| formula | case | functional | remark | initial-state O 1s binding-energy shift (relative to its element's mean in the defect-free film) [eV] | initial-state O 1s binding-energy shift (relative to the same atom without the defect) [eV] |
|---|---|---|---|---|---|
| amorphous phase of InGaZnO4 (270 K/ps quench) | O atom (bonded to 2 In and 1 Ga; 3.08 Å from the defect) at an O vacancy (charge 0; the missing O was bonded to 2 In, 1 Ga and 1 Zn; nearest metals Ga at 1.6 Å, In at 1.9 Å, Zn at 2.0 Å, In at 2.3 Å and In at 3.6 Å) | DFT (r2SCAN) | not checked against measurements; a learned potential made the glass; with the core hole its sign may differ | -0.14 | 0.13 |
| amorphous phase of In-Ga-Zn-O with 1:3:6 cation stoichiometry | O atom (bonded to 1 In, 1 Ga and 1 Zn; 1.74 Å from the defect) at interstitial H (charge +1; as a hydroxyl; nearest metals Ga at 2.3 Å, Zn at 2.5 Å, In at 2.6 Å, In at 2.9 Å and Ga at 2.9 Å) | DFT (r2SCAN) | not checked against measurements; a learned potential made the glass; without the cell's charged background, about 0.2 eV higher per unit of positive charge; with the core hole its sign may differ | 0.24 | 0.54 |
| glassy Ga2O3 | O atom (bonded to 3 Ga; 3.22 Å from the defect) at interstitial H (charge -1; as a hydroxyl; nearest metals Ga at 2.5 Å, Ga at 2.6 Å, Ga at 2.6 Å, Ga at 2.7 Å and Ga at 3.0 Å) | DFT (r2SCAN) | not checked against measurements; a learned potential made the glass; metals trap two of the electrons, and in HSE06 such forms are almost never as stable as charge +1; without the cell's charged background, about 0.2 eV higher per unit of positive charge; with the core hole its sign may differ | -0.08 | -0.27 |